Computed values

monoclinic Ga6PAs2Sb3 (space group Cm) by MACE-MPA-0 (machine-learned potential) => Hill-averaged shear modulus GH 28.98 GPa, Young's modulus E in the Hill approximation 73.59 GPa, ν_VRH 0.270, empirically estimated Vickers hardness 4.375 GPa, polycrystalline longitudinal elastic wave velocity vl 4.236 km/s, S-wave velocity of the polycrystalline material 2.378 km/s